Simulation summary

With LAK on r²SCAN geometries, we obtain for a Zn atom (neighbours O at 1.93, 1.97, 1.99 and 2.07 Å; H at 1.81 Å; nearest metal Zn at 2.80 Å; 1.81 Å from the defect) at an O vacancy holding two H (charge +1; as two H on metals; the missing O was bonded to 1 Ga and 3 Zn; nearest metals Zn at 1.8 Å, Zn at 1.9 Å, Zn at 2.6 Å, Ga at 3.1 Å and In at 3.4 Å) in amorphous InGaZnO4 (remark: a learned potential made the glass; the structure isn't a minimum in HSE06; the isotropic part lacks core polarization; this form is never the stable one in HSE06) an isotropic value of the ⁶⁷Zn hyperfine A tensor of -39.1 MHz, a ⁶⁷Zn hyperfine tensor eigenvalue closest to zero of -26.7 MHz, a principal ⁶⁷Zn hyperfine coupling constant of intermediate magnitude of -36.7 MHz and a principal value of A(⁶⁷Zn) with the largest magnitude of -53.9 MHz.